(100) Zn$_{5}$SeTe$_{4}$ surface in I$\bar{4}$, no. 82, 14.2 Å film; DFT-PBEsol; ⟨d$_{NN}$⟩ 2.505 Å; film thickness measured between the outermost atomic centers 13.89 Å; minimum distance between any two atoms 2.319 Å